* a-InGaZnO4 at a low density of 5.24 g/cm³, 12 O atoms (those within 4 Å of the defect) at an O vacancy holding one H (charge +1; as H on metal; the missing O was bonded to 2 In and 2 Zn; nearest metals In at 2.0 Å, Zn at 2.2 Å, In at 2.2 Å, Zn at 2.3 Å and Ga at 3.4 Å): r2SCAN (remark: not checked against measurements; a learned potential made the glass; without the cell's charged background, about 0.2 eV higher per unit of positive charge) mean O 1s binding energy shift in the initial-state approximation, relative to the same atoms without the defect 0.18 eV